GGA-PBEsol run on rhombohedral MoMgF₆ (R3̄, #148) finished: spin polarisation near the Fermi level = 100 %, largest spin moment on one atom = 1.241 μB
r²SCAN run on YFeC (P42/mmc), neutral C vacancy, 24-atom cell finished: spin polarisation near the Fermi level = -43.28 %, largest spin moment on one atom = 2.754 μB
GGA-PBEsol run on Sr3MnFeO7 (I4mm), F substituting for O (next to 1 Fe and 1 Mn), 1 in 28 (remark: doubtful) finished: spin polarisation near the Fermi level = -30.90 %, net spin moment of the cell = 26.36 μB
DFT-LDA run on hexagonal SnCo₃Nb₂ (P6₃/mmc, #194), (101̄0) surface, 4.3 Å thick film (remark: doubtful) finished: spin polarisation near the Fermi level = -13.52 %
GGA-PBEsol run on ZnAu₂Mn, (110) thin film, approximately 9 Å thick, with Ag on the outermost Au sites (remark: doubtful) finished: spin polarisation near the Fermi level = -22.98 %
AM05 run on TaV2Fe3 (P4/mmm), neutral Ta vacancy, 24-atom cell finished: spin polarisation near the Fermi level = 12.71 %, net spin moment of the cell = 3.864 μB, largest spin moment on one atom = 0.497 μB
MS-B86bl run on orthorhombic Co₃FeGe (Cmcm, #63), (001) surface, 4.0 Å thick film (remark: doubtful) finished: spin polarisation near the Fermi level = -32.17 %
GGA-PBEsol run on Sr2CoO2Cl2 (I4/mmm) finished: spin polarisation near the Fermi level = -79.99 %, largest spin moment on one atom = 2.023 μB